Simulation summary

compound, symmetry, method, remark, result
tetragonal NbRu2Pt, P4/mmm, DFT-HSE06, doubtful: it includes the strain energy of another functional's geometry, formation energy -0.5 eV/atom
monoclinic AmCl2, P2_1/c, DFT-PBEsol, without LO-TO splitting, highest zone-center phonon frequency 223 cm-1